First-principles data

Q: What does vdW-DF3-opt2 give for Pb2HgSSe2 [Imm2] (remark: doubtful: it includes the strain energy of another functional's geometry)?
A: The formation energy per atom is -0.40 eV/atom.

Task: estimate the rev-vdW-DF2 result for LaSi3 [Pmmn] (remark: doubtful: it includes the strain energy of another functional's geometry).
Answer: formation energy per atom -0.28 eV/atom